First-principles data

potassium scandium tin oxide KScSn2O6 (Amm2), lattice parameters set to KScTi2O6 values by r2SCAN -> average distance from each atom to its closest neighbor 2.028 Å, Sn-site bond length averaged over the 6 nearest neighbours 1.971 Å
intermetallic Ni3Zn2Ga (P4/mmm) by MACE-MPA-0 (machine-learned potential) -> cell volume per atom 12.2 Å3/atom
Hg2Cd2S3Se (P3m1) by PET-OMat-S (machine-learned potential) -> formation energy -0.38 eV per atom
ZrCl4 (P2/c), at 1.5 GPa by PBE+D3(BJ) (remark: doubtful) -> directional harmonic mean hole mass ⟨1/mh*⟩⁻¹ 1.456 m₀
SrCaRu2O6 (I-42m) by PBE -> lattice constant a 5.494 Å, length of lattice vector c 8.003 Å, theoretical density 5.854 g/cm³, average distance from each atom to its closest neighbor 2.097 Å, shortest center-to-vertex distance in the Sr coordination polyhedron 2.565 Å, longest Sr bond length in the first coordination shell 2.747 Å
InB3N4 (P3m1) by PBE -> minimum optical phonon frequency ω_min at the Γ point (imaginary modes negative) 112.7 cm⁻¹
SnHfSi2O8 (Imm2), +1.6% biaxial strain in the (001) plane by PET-OMAD-S (machine-learned potential) -> strain-induced change in total energy 5.314 meV/atom, average in-plane stress (tensile positive) 5.112 GPa
intermetallic TiNbRu2 (P4/mmm), uniaxial [110] strain of -2.25% by PBEsol (remark: without LO-TO splitting) -> highest phonon wavenumber at q = 0 (without LO–TO splitting) 300 cm⁻¹